Simulation summary

antipolar orthorhombic (Pbca) Hf0.5Zr0.5O2 with Sn on 6.25% of the cation sites, stress-free, one quasi-random Hf15Zr15Sn2O64 cell by r2SCAN+rVV10 => average Bader charge per Sn atom 2.60 e, average Bader charge per Hf atom 2.73 e, average Bader charge per Zr atom 2.69 e, average Bader charge per O atom -1.35 e
polar orthorhombic (Pca21) HfO2 with Sn on 3.12% of the cation sites and uncompensated vacancies on 1.56% of the O sites, stress-free, one quasi-random Hf31SnO63 cell by r2SCAN+rVV10 => average Bader charge per Sn atom 1.46 e, average Bader charge per Hf atom 2.73 e, average Bader charge per O atom -1.37 e